Computed values

amorphous In-Ga-Zn oxide (In:Ga:Zn = 2:2:1), random O atom, defect-free by LAK with a full core hole on r²SCAN geometries (remark: such values missed their lab check; a learned potential made the glass) => average O K-edge XAS onset for the 4 atoms with 3 In and 1 Ga nearest neighbors (σ_abs = 0.25 Mb, 1 eV broadening, calibrated against the measured peak of ZnO) 531.72 eV, average O K-edge XAS onset for the 6 atoms with 3 In and 1 Zn nearest neighbors (σ_abs = 0.25 Mb, 1 eV broadening, calibrated against the measured peak of ZnO) 531.78 eV, average O K-edge XAS onset for the 13 atoms with 1 In and 2 Ga nearest neighbors (σ_abs = 0.25 Mb, 1 eV broadening, calibrated against the measured peak of ZnO) 532.33 eV, arithmetic mean of the oxygen K-edge onsets of the 3 sites with bonds to 1 indium, 2 gallium and 1 zinc atoms (defined at 0.25 Mb, 1 eV spectral broadening, energy axis calibrated with the measured ZnO peak) 532.38 eV, arithmetic mean of the oxygen K-edge onsets of the 8 sites with bonds to 1 indium, 1 gallium and 1 zinc atoms (defined at 0.25 Mb, 1 eV spectral broadening, energy axis calibrated with the measured ZnO peak) 531.69 eV, arithmetic mean of the oxygen K-edge onsets of the 3 sites with bonds to 1 indium, 1 gallium and 2 zinc atoms (defined at 0.25 Mb, 1 eV spectral broadening, energy axis calibrated with the measured ZnO peak) 532.41 eV
a-In-Zn-O (cation ratio In:Zn = 1:2), O atom (neighbours Zn at 1.92 Å (which has 4 O), Zn at 1.97 Å (4 O), Zn at 1.99 Å (4 O), In at 2.22 Å (6 O); 3.55 Å from the defect) at an O vacancy (charge 0; the missing O was bonded to 4 Zn; nearest metals Zn at 1.6 Å, Zn at 1.7 Å, Zn at 1.8 Å, Zn at 2.4 Å and Zn at 3.4 Å), 1 eV broadening, energy scale calibrated to ZnO's measured peak by r²SCAN with a full core hole (remark: such values missed their lab check; a learned potential made the glass) => O K-edge absorption onset at a cross section of 0.25 Mb 532.10 eV, center of gravity of the O K-edge absorption from 528 to 548 eV 538.55 eV, oxygen K-edge absorption peak energy (1st of 2 peaks) 533.9 eV, O K-edge photoabsorption peak location (no. 2 of 2) 536.0 eV
non-crystalline In–Ga–Zn oxide with [In]:[Ga]:[Zn] = 1:3:6, O atom (neighbours Ga at 1.87 Å (which has 4 O), Zn at 1.96 Å (4 O), Zn at 2.03 Å (4 O), Zn at 2.04 Å (4 O)), defect-free, quenched sample 7, 1 eV broadening, energy scale calibrated to ZnO's measured peak by LAK with a full core hole on r²SCAN geometries (remark: such values missed their lab check; a learned potential made the glass) => O K-edge absorption onset at a cross section of 0.25 Mb 532.42 eV, center of gravity of the O K-edge absorption from 528 to 548 eV 538.86 eV, oxygen K-edge absorption peak energy (1st of 4 peaks) 534.5 eV, O K-edge photoabsorption peak location (no. 2 of 4) 537.4 eV, position of the 3rd of 4 oxygen K-edge X-ray absorption peaks 544.0 eV, energy position of peak 4 of 4 in the O K-edge X-ray absorption near-edge structure 547.4 eV
non-crystalline In–Ga–Zn oxide with [In]:[Ga]:[Zn] = 4:1:1, O atom (of a hydroxyl; neighbours Ga at 1.93 Å (which has 5 O), In at 2.25 Å (6 O); H at 0.971 Å; 0.97 Å from the defect) at interstitial H (charge +1; as a hydroxyl; nearest metals Ga at 2.3 Å, Ga at 2.6 Å, In at 2.7 Å, Zn at 3.2 Å and In at 3.2 Å), 1 eV broadening, energy scale calibrated to ZnO's measured peak by r²SCAN with a full core hole (remark: such values missed their lab check; a learned potential made the glass) => O K-edge absorption onset at a cross section of 0.25 Mb 533.87 eV, center of gravity of the O K-edge absorption from 528 to 548 eV 539.58 eV, oxygen K-edge absorption peak energy (1st of 3 peaks) 535.6 eV, O K-edge photoabsorption peak location (no. 2 of 3) 540.0 eV, position of the 3rd of 3 oxygen K-edge X-ray absorption peaks 542.1 eV